(010) Al5Cu2CoRu surface [Imm2], slab thickness = 12.3 Å by PBEsol -> vacuum work function 4.26 eV
Au4In [C2/m], neutral Au vacancy, 30-atom cell, Au-rich by r2SCAN -> E_form 0.20 eV
Ni2CoFe6Mn6 [Cm] by r2SCAN (remark: doubtful: the cell isn't fully relaxed) -> V/N 12.6 Å^3/atom
In2Ag5Au [Pbam], neutral indium-on-silver antisite defect (site 2 of 3), 32 atoms per supercell by r²SCAN+D3(BJ)-ATM -> electronic DOS in a window of about ±0.4 eV centered on the Fermi energy 0.280 states/eV per atom
Y3AlO6 [Cmc21], Cd substituting for Al, 1 in 4 by HSE06 -> substitution energy 7.68 eV
NbTaSr2O6 [P4/mmm], neutral tantalum self-interstitial, 30 atoms per supercell by LDA -> electronic DOS in a window of about ±0.4 eV centered on the Fermi energy 0.276 states/eV per atom
(110) IrNb8 surface [I4/mmm], slab thickness = 13.7 Å by HSE06 -> vacuum work function 4.61 eV
Ga3AlZn4Ag4Te12 [P1] by TM (remark: doubtful: it includes the strain energy of another functional's geometry) -> energy relative to the composition-weighted average of AgZnGaTe3 and AgZnAlTe3 in their Cm forms 0.130 meV atom⁻¹
(100) B2NP surface [Pmn21], slab thickness = 10.0 Å by HSE06 -> ⟨d_NN⟩ 1.624 Å, film thickness measured between the outermost atomic centers 9.308 Å, minimum nearest-neighbour distance 1.433 Å
Hg4Ag4Pd [I4/mmm] by PBEsol -> V/N 18.3 Å^3/atom
SnZr2HfSe8 [P-3m1], substitutional vanadium on the tin site, sublattice concentration 1/4 by DSH (remark: doubtful: the moment doesn't fit the electron count, so bands are partly filled on this k-mesh) -> theoretical largest gap near E_F 0.620 eV, theoretical energy separation between the highest filled and lowest empty states 0.000 eV, M_tot per cell 1.5 μ_B, maximum site-projected spin moment 1.930 μ_B
MgPb2F6 [Fmmm] by SevenNet-0 (machine-learned potential) -> V/N 14.2 Å^3/atom